Simulation summary

| Compound | Symmetry | Theory | CIELAB lightness L* | Color coordinate a* | b* coordinate in CIELAB colour space | Chroma in the CIE L*a*b* colour space |
|---|---|---|---|---|---|---|
| Mg2In9Sn | P4/mmm | DFT (r2SCAN) | 96 | 0.00 | 0.00 | 0.00 |